At the r2SCAN level, Ni2AuIn (I-4m2, #119) shows a calculated band gap with SOC of 0.00 eV.

At the r2SCAN level, KNaCuCl3 (Cmcm) shows an electron density-of-states effective mass of 0.42 m_0, a Nc at room temperature of 6.9e+18 cm⁻³, a gap to the next-higher conduction band of 1.09 eV, an effective mass of holes of 9.1 m_0, a valence band DOS mass of 15 m_0 and an effective DOS Nv (T = 300 K) of 1.4e+21 cm⁻³.